Computed values

[PET-OMat-S+D3(BJ) (machine-learned potential)] Al3AsSb2 (No. 25): bulk modulus K = 60 GPa
[PET-OMAD-S (machine-learned potential)] Mg5Zr3 (No. 139): bulk modulus K = 60 GPa